Formula	Space group	Method	Remark	Result
AgMg11Ni12O24	Cm	r²SCAN+U	the magnetic order is undecided	max. atomic moment 1.69 μ_B; magnetization 0.13 T; energetic preference for ferromagnetism over the lowest-lying alternative ordering -58.2 meV per magnetic atom
Ba2Sr4Hf3O10S2(010) surface	Cmce	DFT (r2SCAN)	-	ionization potential 5.09 eV